First-principles data

With DFT-PBEsol, we obtain for a lead atom occupying a scandium lattice site (Pb(Sc)) in AlGaN3Sc (P3m1) (1/4 substitution) a computed E_gap (HOMO-LUMO) of 0.000 eV.